The neutral V$_{O}$ defect in LiSr$_{2}$AgO$_{4}$ (P4/mmm) (32-atom simulation cell) was studied in r²SCAN+D3(BJ)-ATM, where its calculated maximum gap around the Fermi energy equals 0.447 eV and its calculated E$_{gap}$ (HOMO-LUMO) equals 0.447 eV. Within DFT-PBEsol, the (010) surface of KO3I (P21/m) (9.6 Å film) is found to have an EA of 3.05 eV. V$_{4}$Co$_{3}$Os (Im$\bar{3}$m) was studied in DFT-r2SCAN (remark: doubtful: the reference from which the result counts may be unsound), where its mixing energy relative to VCo and VOs in the Pm$\bar{3}$m structure equals -28.48 meV per atom. Within SOGGA, Mn2CoAl2B2 (Cmmm) is found to have a DOS near E$_{F}$ (about ±0.4 eV) of 0.559 states/eV per atom, a spin polarization near the Fermi level of 16.18 % and a largest single-site spin moment (m$_{max}$) of 0.350 Bohr magnetons. Within rev-vdW-DF2, the neutral Si$_{Ge}$ defect in LaIrGe$_{2}$Si (I4mm) (relative to the pure elements, supercell of 25 atoms) (remark: doubtful: it includes the strain energy of another functional's geometry) is found to have a formation energy E$_{f}$ of -0.29 eV. Pb$_{8}$Te(001) surface (I4/mmm) (film thickness 5.0 Å) was studied in r²SCAN+SOC, where its work function φ equals 3.78 eV. Within SevenNet-0 (machine-learned potential), CaLaAl$_{2}$Si$_{2}$ (C2/m) is found to have a Hill-averaged shear modulus G$_{H}$ of 22.58 GPa, a VRH Young's modulus of 59.20 GPa, an elastic stiffness coefficient c$_{11}$ of 108.4 GPa, an elastic stiffness coefficient c$_{12}$ of 56.52 GPa, an elastic stiffness coefficient c$_{13}$ of 32.55 GPa and an elastic stiffness coefficient c$_{33}$ of 53.53 GPa. Within DFT-PBEsol, the neutral V$_{Br}$ defect (4-fold site) in Na$_{2}$HgBr$_{4}$ (Cmmm) (relative to the pure elements, supercell of 28 atoms) is found to have a formation energy E$_{f}$ of 2.25 eV. The Se$_{S}$ defect (site 3 of 4) in WSnS$_{4}$ (P$\bar{3}$m1) (on 1 of 24 sublattice sites) was studied in rVV10, where its substitutional energy equals 0.43 eV. A sheet of NaTaBr6 (C2/m) (1 layer) was studied in HSE06+D3, where its EA equals 4.69 eV. The (001) surface of Ta5Mo2 (I4/mmm) (11.4 Å film) was studied in HSEsol, where its work function φ equals 4.26 eV. A (010) slab of Y$_{2}$IrGe (~8 Å thick, indexed on the ordered crystal's axes, outermost Ir replaced by Ni) was studied in DFT (LDA), where its DOS near E$_{F}$ (about ±0.2 eV) equals 0.664 states/eV per atom. The Al$_{C}$ defect in CSiO$_{4}$ (P2$_{1}$) (on 1 of 4 sublattice sites) was studied in DFT-PBEsol (remark: doubtful: two programs disagree under PBEsol), where its substitutional energy equals -4.22 eV. Within MVS, FeN$_{4}$(110) surface (P$\bar{1}$) (film thickness 7.1 Å) (remark: doubtful) is found to have a work function φ of 4.94 eV. TiNi$_{2}$Al$_{5}$ (I4/mmm) was studied in DFT-r2SCAN, where its volume equals 13.7 A^3/atom. A vanadium atom occupying a Cd lattice site in rock-salt CdS (Fm$\bar{3}$m) (with 12.5% vanadium) was studied in DFT-r2SCAN, where its unit-cell parameter a equals 5.413 Å, its average bond length at the dopant site (6 nearest neighbors) equals 2.635 Å and its ΔV/V (per-atom volumes) equals -2.183 %.